First-principles data

r²SCAN run on Ga₈Ag₂Pd₃ (P2/m) finished: plasma frequency ω_p = 5.14 eV, RMS Fermi velocity = 7.61 ×10⁵ m/s, ρλ = 15.1 ×10⁻¹⁶ Ω m², smallest principal plasma frequency = 4.47 eV, maximum Drude plasma frequency = 5.88 eV, ρ × λ (best axis) = 12.1 ×10⁻¹⁶ Ω m²
r²SCAN run on Fe₂Mo (Fd-3m) finished: average Bader volume per Mo atom = 15.7 Å^3, average Bader volume per Fe atom = 11.6 Å^3
r2SCAN+rVV10 run on Rb2LaCeS4 (P2/m) finished: electron effective mass along a direction 3° from the reciprocal axis c* = 2.0 m0, electron effective mass along b = 2.3 m0, electron effective mass m_e* at 3° from a = 3.2 m0
r2SCAN+rVV10 run on AuK₂H (Cmcm) finished: effective mass of electrons along the crystallographic a axis = 0.23 m0, m_e* along c = 0.63 m0, electron effective mass along b = 33 m0